Formula & System & Theory & Remark & Segregation energy from the same sort of site in bulk NiSi (negative if bound) at the most stable site [eV] \\
\hline
Zn-for-Ni substitution at the (011) twin boundary of MnP-structure NiSi & number of solute atoms per unit GB area = 1.51 nm⁻² & RPBE & not checked against measurements & -0.53 \\